Computed values

strontium iridium zinc germanide (Sr2IrZn3Ge4) [P-4m2]
functional: r2SCAN
Vzz(Ir): -5.19 ×10²¹ V/m²
EFG asymmetry (Ir): 0.00

yttrium iron silicide (Y3Fe7Si2) [R-3m]
functional: r2SCAN + spin-orbit coupling
magnetocrystalline anisotropy energy per unit volume: -0.40 MJ/m³
magnetocrystalline anisotropy (MCA): -0.067 meV per magnetic atom